Computed values

Calculations on W at an interstitial site (W_i) in zincblende Si0.5Ge0.5 (ordered alloy, total magnetic moment 1 μB for q = +1 and 0 μB for q = 0) with HISS (remark: such values missed their lab check) yield an E_rel (q = +1, from the q = 0 geometry) of 0.11 eV, an electron–phonon coupling strength (Huang–Rhys factor) in charge state +1, from the geometry of charge state 0 of 6.2, an effective mode energy in charge state +1, one-dimensional +1/0 configuration coordinate of 17 meV, an E_rel (q = 0, from the q = +1 geometry) of 0.11 eV, an electron–phonon coupling strength (Huang–Rhys factor) in charge state 0, from the geometry of charge state +1 of 5.5 and an effective mode energy in charge state 0, one-dimensional +1/0 configuration coordinate of 19 meV.
With HISS, we obtain for a S-on-O substitution (S_O) in IGZO (P2/m) (cation-ordered model, O sublattice site surrounded by 1 Ga + 3 In at 2.15 Å on average, spin moment 0 μB at charge +6 and 1 μB at charge +5, higher-energy local minimum at charge +6) (remark: it has rearranged away from the named sites; the same atoms are lower as another defect; one charge is never the lowest (negative U); an unsure charge correction; from an extrapolated curve; such values missed their lab check) an E_rel (q = +5, from the q = +6 geometry) of 1.93 eV and an electron–phonon coupling strength (Huang–Rhys factor) in charge state +5, from the geometry of charge state +6 of 69.
Calculations on a Ta-on-Si substitution (Ta_Si) in beta-silicon nitride (total magnetic moment 1 μB for q = -2 and 0 μB for q = -3) with HSE06 (remark: such values missed their lab check) yield an E_rel (q = -2, from the q = -3 geometry) of 1.63 eV and an E_rel (q = -3, from the q = -2 geometry) of 1.34 eV.
With DD-r2SCAN, we obtain for Ru at an interstitial site (Ru_i) in α-aluminum oxide (R-3c) (total magnetic moment 1 μB for q = +1 and 2 μB for q = 0) (remark: the spin is unsure; such values missed their lab check) an E_rel (q = +1, from the q = 0 geometry) of 1.67 eV, an electron–phonon coupling strength (Huang–Rhys factor) in charge state +1, from the geometry of charge state 0 of 23, an effective mode energy in charge state +1, one-dimensional +1/0 configuration coordinate of 67 meV, an E_rel (q = 0, from the q = +1 geometry) of 1.73 eV, an electron–phonon coupling strength (Huang–Rhys factor) in charge state 0, from the geometry of charge state +1 of 24 and an effective mode energy in charge state 0, one-dimensional +1/0 configuration coordinate of 64 meV.
Calculations on H at an interstitial site neighboring a P-on-Si substitution (H_i–P_Si) in 4H-silicon carbide (k-type Si site, M = 0 μB (q = +2), M = 1 μB (q = +1), metastable structure at q = +1) with DD-r2SCAN (remark: one charge is never the lowest (negative U); it has rearranged away from the named sites; the pair isn't bound at some charges; such values missed their lab check) yield an E_rel (q = +2, from the q = +1 geometry) of 0.83 eV.
Calculations on C at an interstitial site (C_i) in 2H-aluminum nitride (overall spin moment 2 μB when the defect charge is 0, 1 μB when it is -1, metastable arrangement when it is 0) with DD-r2SCAN (remark: the spin is unsure; such values missed their lab check) yield an E_rel (q = 0, from the q = -1 geometry) of 1.12 eV, an electron–phonon coupling strength (Huang–Rhys factor) in charge state 0, from the geometry of charge state -1 of 22, an effective mode energy in charge state 0, one-dimensional 0/-1 configuration coordinate of 45 meV, an E_rel (q = -1, from the q = 0 geometry) of 1.25 eV, an electron–phonon coupling strength (Huang–Rhys factor) in charge state -1, from the geometry of charge state 0 of 20 and an effective mode energy in charge state -1, one-dimensional 0/-1 configuration coordinate of 59 meV.
With HSE06, we obtain for a Li-on-Ga substitution (Li_Ga) in beta-gallium(III) oxide (Ga site in a shell of 4 O, mean radius 1.84 Å, charge states 0 and -1 with net moments of 2 μB and 1 μB respectively) (remark: such values missed their lab check) an E_rel (q = 0, from the q = -1 geometry) of 1.04 eV, an electron–phonon coupling strength (Huang–Rhys factor) in charge state 0, from the geometry of charge state -1 of 24, an effective mode energy in charge state 0, one-dimensional 0/-1 configuration coordinate of 36 meV, an E_rel (q = -1, from the q = 0 geometry) of 1.20 eV, an electron–phonon coupling strength (Huang–Rhys factor) in charge state -1, from the geometry of charge state 0 of 26 and an effective mode energy in charge state -1, one-dimensional 0/-1 configuration coordinate of 41 meV.
With DD-r2SCAN, we obtain for a missing O atom (v_O) in monoclinic zirconium dioxide (O site in a shell of 3 Zr, mean radius 2.09 Å, charge states +2 and +1 with net moments of 0 μB and 1 μB respectively) (remark: such values missed their lab check) an E_rel (q = +2, from the q = +1 geometry) of 1.18 eV, an electron–phonon coupling strength (Huang–Rhys factor) in charge state +2, from the geometry of charge state +1 of 30, an effective mode energy in charge state +2, one-dimensional +2/+1 configuration coordinate of 33 meV, an E_rel (q = +1, from the q = +2 geometry) of 1.15 eV, an electron–phonon coupling strength (Huang–Rhys factor) in charge state +1, from the geometry of charge state +2 of 29 and an effective mode energy in charge state +1, one-dimensional +2/+1 configuration coordinate of 34 meV.
Calculations on a Mn-on-Zn substitution (Mn_Zn) in wurtzite zinc(II) oxide (total magnetic moment 4 μB for q = +1 and 5 μB for q = 0) with r2SCAN (remark: from an extrapolated curve; such values missed their lab check) yield an E_rel (q = +1, from the q = 0 geometry) of 0.73 eV and an electron–phonon coupling strength (Huang–Rhys factor) in charge state +1, from the geometry of charge state 0 of 18.
With HISS, we obtain for a Re-on-Si substitution (Re_Si) in alpha-quartz silicon dioxide (P3221) (overall spin moment 1 μB when the defect charge is 0, 2 μB when it is -1, metastable arrangement when it is -1) (remark: such values missed their lab check) an E_rel (q = 0, from the q = -1 geometry) of 1.44 eV, an electron–phonon coupling strength (Huang–Rhys factor) in charge state 0, from the geometry of charge state -1 of 40, an effective mode energy in charge state 0, one-dimensional 0/-1 configuration coordinate of 29 meV, an E_rel (q = -1, from the q = 0 geometry) of 1.55 eV, an electron–phonon coupling strength (Huang–Rhys factor) in charge state -1, from the geometry of charge state 0 of 39 and an effective mode energy in charge state -1, one-dimensional 0/-1 configuration coordinate of 33 meV.
With HISS, we obtain for H at an interstitial site neighboring a missing O atom (H_i–v_O) in bixbyite indium(III) oxide (overall spin moment 1 μB when the defect charge is +2, 0 μB when it is +1, metastable arrangement when it is +1) (remark: one charge is never the lowest (negative U); the pair isn't bound at some charges; such values missed their lab check) an E_rel (q = +2, from the q = +1 geometry) of 0.80 eV, an electron–phonon coupling strength (Huang–Rhys factor) in charge state +2, from the geometry of charge state +1 of 35, an effective mode energy in charge state +2, one-dimensional +2/+1 configuration coordinate of 18 meV and an effective mode energy in charge state +1, one-dimensional +2/+1 configuration coordinate of 18 meV.
With HISS, we obtain for interstitial Li in monoclinic HfO2 (P21/c) (net spin 0 μB at charge +1 and 1 μB at charge 0) (remark: one charge is never the lowest (negative U); from an extrapolated curve; such values missed their lab check) an E_rel (q = 0, from the q = +1 geometry) of 0.91 eV and an electron–phonon coupling strength (Huang–Rhys factor) in charge state 0, from the geometry of charge state +1 of 24.